Simulation summary

Crystal  Symmetry  System  Functional  Result
MgGeO3 ilmenite  -  temperature: 300, grain: 20  hybrid DFT (HSE06)  maximum directional lattice thermal conductivity κ_lat at T = 300 K (BTE with HSE06 force constants) 17.48 W m⁻¹ K⁻¹; Tr(κ_L)/3 of the isotope-pure crystal at 300 K from the phonon Boltzmann equation with HSE06 16.72 W m⁻¹ K⁻¹; 4-phonon scattering normalised by total scattering for heat-transporting modes at 300 K (phonon Boltzmann equation, HSE06 hybrid DFT) 3.2 %; Λ_50 at 300 K (phonon BTE, HSE06) 62.7 nm; lattice thermal conductivity along the a axis at 300 K from the Boltzmann transport equation with HSE06 17.48 W m⁻¹ K⁻¹; lattice thermal conductivity κ_b at 300 K from HSE06 BTE calculations 17.48 W m⁻¹ K⁻¹
Ca2 O4 Sn1  Pbam  -  hybrid DFT (HSE06)  maximum directional lattice thermal conductivity κ_lat at T = 300 K (BTE with HSE06 force constants) 15.84 W m⁻¹ K⁻¹
NaZn2AlS4  I-42m  -  hybrid DFT (HSE06)  maximum directional lattice thermal conductivity κ_lat at T = 300 K (BTE with HSE06 force constants) 6.75 W m⁻¹ K⁻¹